Computed values

## otherwise H-passivated GaN(0001) slab in which one Si replaces the nearest like top-layer atom not bonded to the reactive site, reaction NH2* + H* → NH3(g) (recombinative desorption) at two neighbouring top atoms (Ga-NH2 and Ga-H), θ(H) = 3/4, in-plane cell area 1.05 nm²
transition-state theory on RPBE//r²SCAN+rVV10 results
remark: r2SCAN+rVV10 missed its lab check on barriers; a higher saddle may lie on the way; the products lie above the transition state; the surface rearranged as it relaxed
log10 of k in 1/s for the activated step at a temperature of 700 °C: 6.1
log10 of k in 1/s for the activated step at a temperature of 900 °C: 7.5
log10 of k in 1/s for the activated step at a temperature of 1100 °C: 8.5